| compound | functional | shortest adsorbate-to-substrate C–Ru bond distance [Å] | shortest adsorbate-to-substrate H–Ru bond distance [Å] | intramolecular C–H bond length of the adsorbed species [Å] | length of the longest C-C bond within the adsorbed species [Å] |
|---|---|---|---|---|---|
| cyclic CH2CH2CH2CH2CHCH adsorbed on the Ru(10-11) surface | rev-vdW-DF2 | 2.15 | 1.96 | 1.15 | 1.53 |